Calculated properties

When tetragonal Fr2NaI (space group P4/mmm) is calculated with r²SCAN+rVV10, the luminous transmittance T_lum for a 10 nm thin film is 89 %, the width of the photon-energy range with hyperbolic dispersion is 0.80 eV and the mean interband ε″ (800–2500 nm) is 8.1.
We ran r²SCAN+rVV10 on orthorhombic InSe (space group Pmmn) and found that its luminous transmittance T_lum for a 10 nm thin film is 41 %, its width of the photon-energy range with hyperbolic dispersion is 0.66 eV and its mean interband ε″ (800–2500 nm) is 0.70.
We ran r2SCAN meta-GGA on monoclinic Y5Ta2O12 (space group C2/m) and found that its luminous transmittance T_lum for a 10 nm thin film is 97 %, its width of the photon-energy range with hyperbolic dispersion is 1.04 eV and its mean interband ε″ (800–2500 nm) is 0.01.
We ran r²SCAN+U+rVV10 on monoclinic K2AgCu2Cl6 (space group C2/m) and found that its luminous transmittance T_lum for a 10 nm thin film is 90 %, its width of the photon-energy range with hyperbolic dispersion is 0.23 eV and its mean interband ε″ (800–2500 nm) is 1.9.
We ran r2SCAN meta-GGA on orthorhombic LaY3S4 (space group Cmmm) and found that its luminous transmittance T_lum for a 10 nm thin film is 74 %, its width of the photon-energy range with hyperbolic dispersion is 0.00 eV and its mean interband ε″ (800–2500 nm) is 3.6.
We ran r2SCAN meta-GGA on Ca6MgAl (space group I4/mmm) and found that its luminous transmittance T_lum for a 10 nm thin film is 56 %, its width of the photon-energy range with hyperbolic dispersion is 0.00 eV and its mean interband ε″ (800–2500 nm) is 28.